{"compound": "Mo6AlSi", "space_group": "Pm-3", "method": "TPSS", "density of electronic states g(E) within roughly 0.2 eV on either side of the Fermi level [states/eV per atom]": 0.501}
{"compound": "Sn3Si7", "space_group": "I-4m2", "system": "-1.5% biaxial strain in the (001) plane", "method": "DFT-LDA", "density of electronic states g(E) within roughly 0.2 eV on either side of the Fermi level [states/eV per atom]": 0.179, "ΔE vs. the undeformed cell [meV/atom]": 4.094, "mean in-plane stress (negative in compression) [GPa]": -1.693}
{"compound": "Ir3Rh", "space_group": "Pm-3m", "method": "HSE", "density of electronic states g(E) within roughly 0.2 eV on either side of the Fermi level [states/eV per atom]": 0.745, "average electron speed at the Fermi level [10⁵ m/s]": 7.498}
{"compound": "Ta2Ir", "space_group": "I4/mmm", "method": "AM05", "density of electronic states g(E) within roughly 0.2 eV on either side of the Fermi level [states/eV per atom]": 0.812, "average electron speed at the Fermi level [10⁵ m/s]": 5.328}
{"compound": "ReB2-type ruthenium diboride", "system": "under uniaxial strain of +2% in the [0001] direction, other dimensions fixed", "method": "r2SCAN-L", "remark": "doubtful", "density of electronic states g(E) within roughly 0.2 eV on either side of the Fermi level [states/eV per atom]": 0.403}
{"compound": "CaMgAgGa", "space_group": "F-43m", "method": "HSE", "density of electronic states g(E) within roughly 0.2 eV on either side of the Fermi level [states/eV per atom]": 0.389, "average electron speed at the Fermi level [10⁵ m/s]": 8.586}
{"compound": "VIr", "space_group": "Cmcm", "method": "OFR2", "density of electronic states g(E) within roughly 0.2 eV on either side of the Fermi level [states/eV per atom]": 0.568}
{"compound": "HfZrCTe", "space_group": "P6_3mc", "method": "rev-vdW-DF2", "density of electronic states g(E) within roughly 0.2 eV on either side of the Fermi level [states/eV per atom]": 0.235}
{"compound": "Pd4SnBi", "space_group": "F-43m", "method": "r²SCAN", "density of electronic states g(E) within roughly 0.2 eV on either side of the Fermi level [states/eV per atom]": 0.985}
{"compound": "YIr2B2", "space_group": "Fddd", "method": "HSE12s", "density of electronic states g(E) within roughly 0.2 eV on either side of the Fermi level [states/eV per atom]": 0.348}
{"compound": "TiMo2Ir", "space_group": "F-43m", "system": "keeping the TiMo2Al lattice", "method": "DFT-LDA", "density of electronic states g(E) within roughly 0.2 eV on either side of the Fermi level [states/eV per atom]": 0.839, "average electron speed at the Fermi level [10⁵ m/s]": 3.267}
{"compound": "NiSc", "space_group": "Cmcm", "method": "HSE", "density of electronic states g(E) within roughly 0.2 eV on either side of the Fermi level [states/eV per atom]": 0.499, "average electron speed at the Fermi level [10⁵ m/s]": 4.816, "Hill-averaged shear modulus G_H [GPa]": 39.37, "E_VRH [GPa]": 104.7, "ν (Hill average)": 0.330, "isotropic aggregate V_P [km s⁻¹]": 5.422}